DFT results

| compound | case | theory | remark | result |
|---|---|---|---|---|
| W/o-Hf0.5Zr0.5O2/W stack in short circuit ((001)-oriented Pca2_1 film, (110)-oriented metal) | 8 cation planes thick, ordered alloy, bcc W strained to fit the film, abrupt single-domain model, polarization counted from cubic fluorite, with 1/2 H added for each outermost cation at its top interface, at the bottom electrode | LDA on r2SCAN+rVV10 geometries | the same calculation in r2SCAN+rVV10 missed its lab check; includes any change in the interface's bonding | change in electron Schottky barrier height on polarization reversal (P away from minus toward the electrode) -0.44 eV |
| In1 P1 | complex of a N dopant on a P site and P on the In site, charge 0, atom: In with 1 N at 2.12 Å and 3 P at 2.58 to 2.61 Å, 2.1 Å from the defect | r2SCAN meta-GGA | - | ground-state partial charge on indium from Bader analysis 1.00 e; shift in the QTAIM atomic charge of In from its value in the defect-free crystal 0.18 e |
| amorphous InGaZnO_x (In/Ga/Zn molar ratio 2/3/1) | O atom (bonded to 1 In and 2 Ga; 2.72 Å from the defect) at an O vacancy with one H 2.0 Å away (charge -1; as H on metal; the missing O was bonded to 1 In and 2 Ga; the metals nearest to the vacant site are In at 1.5 Å, Ga at 2.0 Å, Ga at 2.6 Å, Zn at 3.3 Å and Ga at 3.4 Å) | r2SCAN meta-GGA | not checked against measurements; a learned potential made the glass; it may ionize in a larger cell; metals trap two of the electrons, and in HSE06 such forms are almost never as stable as charge +1; without the cell's charged background, about 0.2 eV higher per unit of positive charge; with the core hole its sign may differ | initial-state chemical shift of the O 1s binding energy from its mean in the defect-free film 0.14 eV; initial-state ΔBE(O 1s) vs. the same atom without the defect 0.00 eV |
| fluorine interstitial in the subsurface region of tetragonal WSi2(112) (Si-terminated) | F coverage 4.8 atoms/nm² (4 per cell), most weakly bound atom at its most stable site 2.15–4.3 Å below the surface, the rest staying adsorbed | rev-vdW-DF2 | this method missed its lab check on pure metals; metastable, as a structure with a displaced host atom lies lower | energy relative to the adsorbed state F* 5.86 eV |